First-principles data

TlAsO2 (Cc) | the RPA on parting layers (on PBEsol's orbitals, with r2SCAN+rVV10's spacing and relaxation) | RPA exfoliation energy: 17.1 meV/Å²
rhombohedral Al1 Ge1 Te1 (R3̄m) | the RPA on parting layers (on PBEsol's orbitals, with r2SCAN+rVV10's spacing and relaxation) | RPA exfoliation energy: 13.0 meV/Å²
rhombohedral Mg2 P2 Se6 (R3̄) | the RPA on parting layers (on PBEsol's orbitals, with r2SCAN+rVV10's spacing and relaxation) | RPA exfoliation energy: 13.5 meV/Å²
orthorhombic In1 S3 Sc1 (Cmc2₁) | the RPA on parting layers (on PBEsol's orbitals, with optB86b-vdW's spacing and relaxation) | RPA exfoliation energy: 15.5 meV/Å²
monoclinic SnHPO₃ (tin(II) phosphite) (Cc) | the RPA on parting layers (on PBEsol's orbitals, with r2SCAN+rVV10's spacing and relaxation) | RPA exfoliation energy: 15.6 meV/Å²
orthorhombic molybdenum trioxide | the RPA on parting layers (on PBEsol's orbitals, with r2SCAN+D4's spacing and relaxation) | RPA exfoliation energy: 20.4 meV/Å²
rhombohedral Dy1 Sb1 Se1 Te2 (R3m) | the RPA on parting layers (on PBEsol's orbitals, with r2SCAN+rVV10's spacing and relaxation) | RPA exfoliation energy: 20.8 meV/Å²
orthorhombic As1 O4 P1 (Pnma) | the RPA on parting layers (on PBEsol's orbitals, with r2SCAN+D4's spacing and relaxation) | RPA exfoliation energy: 48.7 meV/Å²